{"formula": "quartz (SiO2)", "sg": "P3221", "case": "C_O-K_i complex, charge 0, C1 symmetry, atom: the defect's C, with 3 Si as neighbours", "xc": "r²SCAN", "on-site IFC along the stiffest principal axis (rest of the lattice fixed) [eV/Å²]": 36.6, "self-force constant along the middle principal axis with the rest of the lattice frozen [eV/Å²]": 29.7, "on-site force constant along the softest direction (all other atoms fixed) [eV/Å²]": 8.72}